crystal & case & functional & remark & result \\
\hline
free-standing (001) slab of polar orthorhombic (Pca21) HfO$_{2}$ with 4 cation layers & P ∥ c, OH⁻(ads) on the P+ face and H⁺(ads) on the P− face, 1 of each per 26 Å² cell & r2SCAN+rVV10 & not checked against measurements; sensitive to the arrangement of H; the k-mesh can miss a band edge & χ (bulk CBM, P⁺ surface) 2.00 eV; EA (bulk band edge, negative polar face) 2.02 eV \\
vacuum-separated Hf$_{0.5}$Zr$_{0.5}$O$_{2}$ (112) slab containing 8 cation planes and constructed from the tetragonal structure (space group P42/nmc) & clean film at a biaxial strain of +3%, Hf planes alternating with Zr planes, indexed to a 3.6 × 3.6 × 5.2 Å bulk cell & HSE06 on r2SCAN+rVV10 geometries & not checked against measurements; it may have no barrier to the lower form; only metastable; the k-mesh can miss a band edge & electron affinity from the bulk CBM, averaged over both surfaces 1.99 eV \\